Computed values

1. LaB3O6 (C2/c), (010) surface, ending in 2 B over 2 O: r²SCAN tensile surface stress averaged over directions 0.4 N/m
2. PtAgB (R-3m), (10-14) surface, ending in B over Pt: r²SCAN tensile surface stress averaged over directions 1.3 N/m
3. AuMn (P4/mmm, tetragonal), (001) surface plane, terminated by half a layer of Au over Mn: r²SCAN tensile surface stress averaged over directions 1.6 N/m
4. Hg(OH)F (mercury hydroxyfluoride) (P212121, orthorhombic), (100) surface plane, terminated by H over O, F and 2 Hg: r²SCAN tensile surface stress averaged over directions 0.2 N/m
5. F6NiPb (R-3, rhombohedral), (0001) surface plane, terminated by half a layer of Ni over 3 F: r2SCAN+U tensile surface stress averaged over directions 0.6 N/m
6. 6H-BaFeO3, (0001) surface plane, terminated by half a layer of Fe over 3 O: r²SCAN tensile surface stress averaged over directions -1.1 N/m
7. Ir4Sn4Sr3 (I-43m, cubic), (110) surface plane, terminated by half a layer of Sr over Sn: r²SCAN tensile surface stress averaged over directions 1.1 N/m
8. layered perovskite calcium pyroniobate (P21, monoclinic), (100) surface plane, terminated by O over Nb, O and NbO: r²SCAN tensile surface stress averaged over directions 0.9 N/m
9. U2N2Se (P-3m1), (01-11) surface, ending in N over U: r²SCAN tensile surface stress averaged over directions 1.4 N/m
10. Cr3Al (Pm-3n), (100) surface, ending in half a plane of Cr over Cr2Al: r²SCAN tensile surface stress averaged over directions 1.0 N/m
11. AlGd2Ge2 (C2/c, monoclinic), (100) surface plane, terminated by half a layer of Al over Ge: r²SCAN tensile surface stress averaged over directions 0.6 N/m
12. F3Ge (Fm-3m, cubic), (210) surface plane, terminated by F over F and Ge2F2: r²SCAN tensile surface stress averaged over directions 0.7 N/m
13. Ta2As (Pnnm), (100) surface, ending in half a plane of As over TaAs: r²SCAN tensile surface stress averaged over directions 2.2 N/m
14. B6RhSc2 (Pbam, orthorhombic), (041) surface plane, terminated by B over RhB2: r²SCAN tensile surface stress averaged over directions 2.6 N/m
15. LaIr2Si2 (I4/mmm), (103) surface, ending in Ir over Si: r²SCAN tensile surface stress averaged over directions -0.4 N/m
16. Cs2TeO4 (caesium tellurate) (Pnma, orthorhombic), (001) surface plane, terminated by Cs over 2 O: r²SCAN tensile surface stress averaged over directions 0.1 N/m
17. AuIn4PdSr2 (Amm2, orthorhombic), (010) surface plane, terminated by AuIn4PdSr2 over AuIn4PdSr2: r²SCAN tensile surface stress averaged over directions 1.1 N/m
18. Al2Pt3Zr (P63/mmc, hexagonal), (10-10) surface plane, terminated by half a layer of ZrPt over PtAl: r²SCAN tensile surface stress averaged over directions 1.1 N/m
19. TiW (P21/m), (011) surface, ending in Ti over W: r²SCAN tensile surface stress averaged over directions 2.6 N/m
20. Magnéli phase O9Ti5, (121) surface plane, terminated by half a layer of O over half a layer of O and O: r²SCAN tensile surface stress averaged over directions 0.2 N/m
21. ceria (CeO2) (Fm-3m), (111) surface, ending in O over Ce: r²SCAN tensile surface stress averaged over directions 3.6 N/m
22. Sr2Ca2SbAsO (I4mm), (110) surface, ending in half a plane of Ca over Sr2SbAsO: r2SCAN+rVV10 tensile surface stress averaged over directions 0.4 N/m
23. C4HfNb5 (C2/m, monoclinic), (100) surface plane, terminated by Nb2C over HfNbC2: r²SCAN tensile surface stress averaged over directions 2.1 N/m
24. GeHfNi (Pnma, orthorhombic), (101) surface plane, terminated by Ge over Hf: r²SCAN tensile surface stress averaged over directions 1.6 N/m
25. GaPtY (Pnma, orthorhombic), (100) surface plane, terminated by Y over Ga: r²SCAN tensile surface stress averaged over directions 0.8 N/m
26. Al6Co5Mn (Cmmm, orthorhombic), (001) surface plane, terminated by half a layer of MnCo2 over 3 Al: r²SCAN tensile surface stress averaged over directions 2.1 N/m
27. monoclinic manganese(II) metavanadate, (001) surface plane, terminated by O over V: r2SCAN+U tensile surface stress averaged over directions 3.7 N/m
28. B1 yttrium monophosphide, (100) surface plane, terminated by YP over YP: r²SCAN tensile surface stress averaged over directions 1.5 N/m
29. YCoC2 (Amm2), (100) surface, ending in half a plane of Y over CoC2: r²SCAN tensile surface stress averaged over directions 0.9 N/m
30. Al5Ir6Mn (Cmmm, orthorhombic), (010) surface plane, terminated by Ir2Al2 over MnIr2Al: r²SCAN tensile surface stress averaged over directions 4.9 N/m
31. BaCuP (P63/mmc, hexagonal), (10-12) surface plane, terminated by CuP over 2 Ba: r²SCAN tensile surface stress averaged over directions 0.3 N/m
32. RhSi (P21/c), (001) surface, ending in Rh over Si: r²SCAN tensile surface stress averaged over directions -0.5 N/m